formula & symmetry & case & functional & remark & result \\
\hline
amorphous InGaZnO4 & - & Ga atom (neighbours O at 1.79, 1.82 and 1.88 Å; nearest metal Zn at 3.10 Å; 1.86 Å from the defect) with the most spin in its sphere at an O vacancy (charge +1; the missing O was bonded to 1 In, 1 Ga and 2 Zn; nearest metals Ga at 1.9 Å, Zn at 2.0 Å, In at 2.5 Å, Zn at 2.6 Å and Zn at 3.3 Å) & HSE06 on r2SCAN geometries & a learned potential made the glass; it may ionize in a larger cell; this form is never the stable one in HSE06 & net s spin on the atom (in its PAW sphere) 0.061 electrons; net p spin on the atom (in its PAW sphere) 0.076 electrons; net d spin on the atom (in its PAW sphere) 0.014 electrons \\
F_O in amorphous In-Ga-Zn-O (In:Ga:Zn = 3:1:2) & - & O site originally coordinated by three In at 2.09, 2.10 and 2.15 Å, Fermi level at the CBM, relative to ½F2 and ½O2 & hybrid DFT (HSE06) & a learned potential made the glass; not checked against measurements; one site in one model; in a larger cell the conduction band may take its electrons; includes a lasting rearrangement of the glass & formation energy (charge -1) 0.25 eV \\
gas-phase dissociative electron attachment e⁻ + WF5(NEt2) → WF5⁻ + NEt2 & - & - & ωB97M-V//ωB97X-D3(BJ) & not checked against measurements & thermochemical threshold energy at 0 K 0.63 eV \\
Ti (titanium) & P63/mmc, hexagonal & [1-100]-oriented open step edge on the (0001) face, unreconstructed monolayer-high steps modeled by a (11-24) vicinal slab with 2.9 Å terraces, mean value for the two steps that alternate & DFT-PBEsol & - & lowering of the step energy by relaxation (per period) 27 meV; number of missing neighbours per period (within 3.41 Å, beyond the terraces') 4; step period 5.02 Å; step height 2.30 Å \\
solid Zr(C8H14NO2)2(OiPr)2 (C8H14NO2 has SMILES CCN(CC)C(=O)C=C(C)[O-]) & - & P21/c phase, molecular solid, 4 formula units in each primitive cell & r2SCAN-D4//rev-vdW-DF2 & the same calculation in rev-vdW-DF2 missed its lab check on differences between like compounds & static sublimation energy (no vibrations) 161.3 kJ/mol; sublimation enthalpy at 298 K (estimated as the static energy minus 2RT) 156.4 kJ/mol; D4 dispersion part of the static sublimation energy 96.0 kJ/mol \\
S-decorated O vacancy near the interface of amorphous HfO2 on amorphous In2O3 & - & in the amorphous In2O3, 0.6 Å away from interface 1 & hybrid DFT (HSE06) & one site in one model; this method missed its lab check & isotropic S-33 hyperfine coupling of the atom with the most spin (charge state +1) 41.3 MHz \\
clean GaN(10-10) & - & surface N atom (bonded to H and 3 Ga; level with the adsorbate-free surface's top heavy atom) beside reacted acetylacetone (enol) (split into C5H7O2 (on Ga) and H (on N)), adsorbed at an areal density of 1.01/nm² & r2SCAN ΔSCF on r2SCAN+rVV10 geometries & its lab check passed, but had no case like this; other products may be lower & core-level N 1s binding energy (from the vacuum level of the adsorbate-free surface, calibrated to one measured line) 402.84 eV; core-level N 1s binding-energy shift (relative to the substrate's own line) 1.05 eV; initial-state part of the N 1s shift (relative to the substrate's own line) 0.31 eV; final-state (screening) part of the N 1s shift (relative to the substrate's own line) 0.74 eV \\
gaseous AsF⁺ & - & doublet, cation of: arsenic monofluoride & ωB97X-D3(BJ) & - & As-F distance 1.660 Å \\
polar orthorhombic (Pca21) HfO2 with Sr on 3.12% of the cation sites and compensating vacancies on 1.56% of the O sites & - & (111) film at -1% biaxial strain, one quasi-random Hf31SrO63 cell, uniform polarization reversal with the polar and spacer layers swapping roles & DFT (LDA) & the same calculation in r2SCAN+rVV10 missed its lab check; real films switch at far lower fields & intrinsic coercive field from the path's steepest slope (forward) 14.8 MV/cm; intrinsic coercive field from the path's steepest slope (backward) 11.9 MV/cm \\
Co_4/NH-TiN(111) (full NH layer on the next N sites) & - & unreacted on the surface & RPBE & the same calculation in r2SCAN+rVV10 missed its lab check; an idealized termination & energy of the heaped or upright form less the flat-lying form 0.55 eV \\
bcc tantalum & - & point defect Fe_Ta & RPBE & the same calculation in PBEsol missed its lab check & isotropic principal value of the elastic dipole (positive if it expands the crystal) -9.4 eV \\
adsorbed Si2Cl6 on Ni–Si-terminated NiSi(010) (lattice constants ordered b < a < c) & - & - & rev-vdW-DF2 & - & longest Cl-Si bond length within the adsorbate 2.06 Å; Si-Si bond length within the adsorbate 2.37 Å \\
gas-phase reaction GaH2(NH2) → GaH(NH2) + H & - & - & a collision-limit estimate on ωB97M-V//PBE0-D3(BJ) & not checked against measurements & log10 of an upper bound on the high-pressure rate constant in s⁻¹ (200 °C) -20.7; log10 of an upper bound on the high-pressure rate constant in s⁻¹ (300 °C) -14.1; log10 of an upper bound on the high-pressure rate constant in s⁻¹ (400 °C) -9.5 \\
free pair of neutral neon and krypton atoms & - & lowest electronic state found, relative to the separated-atom limit & scalar-relativistic MP2 & the same calculation in r2SCAN missed its lab check on noble gases' repulsion below 80 eV & interaction energy (0.45 Å apart) 1010.0 eV; interaction energy (0.5 Å apart) 756.3 eV; interaction energy (0.6 Å apart) 446.0 eV; interaction energy (0.7 Å apart) 264.7 eV; interaction energy (0.8 Å apart) 158.9 eV; interaction energy (0.9 Å apart) 99.01 eV \\
gas-phase DEA reaction NbFCl3 + e⁻ → NbFCl2⁻ + Cl & - & - & PBE0-D3(BJ)//ωB97X-D3(BJ) & not checked against measurements & thermochemical threshold energy at 0 K 2.34 eV \\
breaking of the Ga-N bond in a cluster model of GaN, GaCl2(H2O)-NH2, on reaction with OH⁻ in the aqueous phase & - & with 3 extra water molecules treated explicitly, 1 mol L⁻¹ etchant, via hydrolysis & ωB97M-V/SMD//B3LYP-D4 & this method missed its lab check; the metal has fewer neighbors than in many solids, so may react far more easily than its film; the metal may hold too few waters; ωB97M-V's barriers on metals are below measured ones & Gibbs energy barrier at 25 °C (largest rise from the reactants or any minimum reached first) 25.9 kJ/mol; log10 of the Eyring rate per bond in s⁻¹ (25 °C, 1 mol/L of etchant) 8.3 \\
adsorbed Hf(HCl)(NH)Cl2 on Hf/N-terminated HfN(100) & - & - & r2SCAN+rVV10//rev-vdW-DF2 & the same calculation in rev-vdW-DF2 missed its lab check & formation energy (against Hf(s), HCl(g), NH3(g) and H2(g)) -6.97 eV \\
gas-phase dissociation Zr(MeCp)2Me(OMe)⁻ → Zr(MeCp)2(OMe)⁻ + CH3 & - & - & ωB97M-V//ωB97X-D3(BJ) & not checked against measurements; the ion is at best metastable & dissociation energy at 0 K 2.43 eV \\
a free-standing (011) film of 8 cation layers cut from polar orthorhombic (Pca21) HfO2 & - & polar axis c, at -3% biaxial strain, bare & r2SCAN on r2SCAN+rVV10 geometries & not checked against measurements; includes the effect of the field from its faces' net charge; it may have no barrier to the lower form; only metastable & excess energy per surface area (mean of both faces, relative to the equally strained crystal) 2.214 J/m²; energy relative to the bulk monoclinic (P21/c) phase without strain 757.2 meV per cation \\
gas-phase BI homolysis to B and I & - & - & ωB97M-V//ωB97X-D3(BJ) & not checked against measurements & bond dissociation energy at 0 K 3.35 eV \\
(10-12) symmetric tilt boundary about the [1-210] axis in hexagonal close-packed Re & - & - & DFT (r2SCAN) & - & radius of the largest interstitial hole, to the nearest nucleus 1.94 Å \\
B4 ZnO with 8.33% Se occupancy of the anion site & - & Zn48O44Se4 supercell, zero stress & hybrid DFT (HSE06) & the same calculation in r2SCAN+rVV10 missed its lab check & optical permittivity perpendicular to c 4.03; optical permittivity along c 4.20 \\
gas-phase reaction Al(NMe2)3 + H2S → Al(NMe2)2(SH) + HNMe2 & - & - & transition-state theory on PBE0-D3(BJ) & not checked against measurements; the reactants first form a complex; the barrier from the reactants' complex may be much higher & log10 of the rate per molecule in s⁻¹ under 100 Pa of the co-reactant (200 °C) 5.1; log10 of the rate per molecule in s⁻¹ under 100 Pa of the co-reactant (300 °C) 4.7; log10 of the rate per molecule in s⁻¹ under 100 Pa of the co-reactant (400 °C) 4.4 \\
elementary step H2O* + Br* → HBr* + OH* on W(110) & - & - & rev-vdW-DF2 & - & O-H distance in the transition state (breaking bond) 2.65 Å; H-Br distance in the transition state (forming bond) 1.46 Å; magnitude of the transition state's imaginary frequency (rigid slab) 170 cm-1; net Bader charge on the adsorbate in the transition state -0.62 e; zero-point correction to the forward barrier -0.12 eV \\
fluorosilicate glass (SiOF) with 7% F (modelled as Si36F8O68) & - & one Cl2 molecule, at one cell's lowest site, centred 3.38 Å from the nearest atom of the undisturbed glass, closest contact Cl to F 2.82 Å & r2SCAN+rVV10 & not checked against measurements; the glass is a bond-switching model & solution energy (from the free gas, negative if bound) -0.54 eV; zero-point correction to the solution energy 0.02 eV \\
Si0.5Ge0.5(100)-(2×1), with one F on each dimer atom & - & etch step (*Ge)2GeF2 + HF(g) → (*Ge)GeF3 + *GeH (HF breaking the Ge-Ge back bond; once the site has reacted with 1 F2), lateral cell area of 1.22 nm² & ωB97M-V//r2SCAN+rVV10 & not checked against measurements; one random arrangement of the alloy & adsorption energy before reaction (negative if bound) -0.55 eV; reaction energy (from the separated reactants to the product) -0.07 eV \\
gas-phase reaction TaO(NMe2)3 → TaO(NMe2)2 + NMe2 & - & - & r2SCAN-D4//PBE0-D3(BJ) & not checked against measurements & bond dissociation enthalpy at 298 K 356.2 kJ/mol \\
adsorbed CH3C(C)C(CC)CHCHCC on Ru(0001) & - & - & r2SCAN+rVV10//rev-vdW-DF2 & the same calculation in rev-vdW-DF2 missed its lab check & formation energy (against CH4(g) and H2(g)) 11.52 eV \\
gaseous Fe(CO)3(PH3)⁺ & - & doublet, cation of: tricarbonyl(phosphine)iron & r2SCAN-D4//ωB97X-D3(BJ) & a ground state's spin is unsure & electronic energy of the quartet relative to the doublet 0.46 eV \\
second intermediate in the aqueous cleavage of the Ge-O bond of GeCl3-OGeH3 (a cluster model of GeO2) by acid hydrolysis with H3O⁺ & - & 3 further explicit waters, etchant at 1 mol/L, associative path; at this point: adduct & B3LYP-D4/C-PCM & - & Ge-O distance (bond to the leaving group) 1.851 Å \\
bare Cu(111) & - & reaction MoOCl4 → MoOCl3* + Cl* (dissociative adsorption), 0.88 nm² cell & r2SCAN+rVV10 & - & zero-point correction to the reaction energy (from the separated reactants to the product) -0.01 eV \\
diamond cubic silicon & Fd-3m, cubic & Se_Si–O_i complex, charge +1, Cs symmetry, local vibrational mode: the highest of 2, an asymmetric Si-O-Si stretch & HSE06 at r2SCAN's lattice & - & harmonic wavenumber (64-site cell, one k-point) 1144 cm-1 \\